According to LDA, Ge2Bi2SeSTe3 (Cm) (remark: doubtful: it includes the strain energy of another functional's geometry) has a ΔE_mix vs. Cm Ge2Bi2Se2Te3 and Cm Ge2Bi2S2Te3 of 2.470 meV atom⁻¹.